Computed values

formula; symmetry; functional; remark; result
Cs4Sb3As2P; Cm; DFT (PBE); -; "harmonic mean of the directional hole effective masses 0.529 m_e; alloy formation enthalpy from the Cm parent compounds Cs4Sb3P3 and Cs4Sb3As3 1.518 meV per atom"
In3AlSc2N6; Cm; rev-vdW-DF2; doubtful: it includes the strain energy of another functional's geometry; alloy formation enthalpy from the R3m parent compounds ScInN2 and AlInN2 0.944 meV per atom